amorphous form of InGaZnO<sub>4</sub>, Zn atom (bonded to 4 O at 1.88 to 2.05 Å), defect-free, quenched sample 4; r²SCAN (remark: such values missed their lab check; a learned potential made the glass); ⁶⁷Zn quadrupolar coupling constant C_Q: -22.8 MHz; quadrupolar asymmetry parameter η<sub>Q</sub>: 0.76